MACE-MPA-0 (machine-learned potential) run on orthorhombic W5Ag (No. 65) finished: formation energy per atom = 0.42 eV atom⁻¹
DFT (PBEsol) run on Mg2Ge (P4/nmm) finished: formation energy per atom = -0.21 eV atom⁻¹; vs experiment: Mg2Ge (Fm-3m): formation enthalpy = -115 kJ/mol
vdW-DF-C09 run on cubic Y4Sb3As (No. 221) finished: formation energy per atom = -1.32 eV atom⁻¹
r2SCAN+D3(BJ) run on H3OI (R3m) finished: formation energy per atom = -0.77 eV atom⁻¹
PET-OMat-S (machine-learned potential) run on MgHgZn2Se4 (P3m1) finished: formation energy per atom = -0.69 eV atom⁻¹
rev-vdW-DF2 run on monoclinic TaPt2Se4Te2 (No. 12) (remark: doubtful: it includes the strain energy of another functional's geometry) finished: formation energy per atom = -0.30 eV atom⁻¹
MACE-MPA-0+D3(BJ) (machine-learned potential) run on MgHgZn2Te4 (P3m1) finished: formation energy per atom = -0.40 eV atom⁻¹
r2SCAN+SOC run on rhombohedral In2Al2As3P (No. 160) (remark: doubtful: it includes the strain energy of another functional's geometry) finished: formation energy per atom = -0.49 eV atom⁻¹